Computed values

When ordered Mg$_{0.25}$Cd$_{0.5}$Zn$_{0.25}$O (Amm2) is calculated with GGA-PBEsol, the bulk modulus is 117 GPa.